- orthorhombic Cs3RbIr2Cl2Br10 (Pmm2): r²SCAN enthalpy of formation -1.31 eV/atom
- monoclinic CaY2HfP4 (P2/m), neutral Hf_Y (site 1 of 2), 32-atom supercell, elemental reference states: r2SCAN+SOC (remark: doubtful: it includes the strain energy of another functional's geometry) formation energy 1.39 eV
- Al5Se8 (F-43m), (001) surface, 5.2 Å film: HSE06 vacuum work function 6.11 eV
- tetragonal W3Si4 (I4/mmm), Zn_Si (10-fold site), 12.5% Zn-doped: HSE06 electronic density of states near the Fermi level (within about 0.4 eV) 0.228 states/eV per atom
- orthorhombic AgCu6 (Immm): CHGNet 0.3.0 (machine-learned potential) atomic volume 12.8 Å³/atom
- orthorhombic BaAg2GeS4 (I222), (100) slab, film 10.0 angstroms in thickness: rSCAN (remark: doubtful: a label or description may not fit the structure that was computed) VBM depth below vacuum 5.47 eV
- Zr3Ta3NiGe2 (P-62m): r2SCAN+rVV10 (remark: doubtful: it includes the strain energy of another functional's geometry) enthalpy of formation -0.36 eV/atom
- tetragonal Ca8As5P (I-4): r²SCAN lattice constant a 8.876 angstrom, unit-cell edge length c 8.909 angstrom
- orthorhombic NbPtSi (Pnma), (010) slab, film 9.5 angstroms in thickness: r2SCAN+SOC vacuum work function 4.65 eV
- monoclinic Hf2TiGeO8 (P2/m), Nb_Hf, site fraction 1/4: PBEsol (remark: doubtful) total magnetization of the cell 0.370 μ_B, maximum spin magnetic moment on a single atom 0.108 μ_B
- rhombohedral Y5Hf3As8 (R-3m), P_As (next to 3 Hf and 3 Y), site fraction 1/16: LDA electronic density of states near the Fermi level (within about 0.4 eV) 0.320 states/eV per atom
- orthorhombic La2OS2 (Ibam), neutral v_O, 30-atom supercell: SCAN+rVV10 (remark: doubtful: the moment doesn't fit the electron count, so bands are partly filled on this k-mesh) total magnetization of the cell 0.898 μ_B, maximum spin magnetic moment on a single atom 0.080 μ_B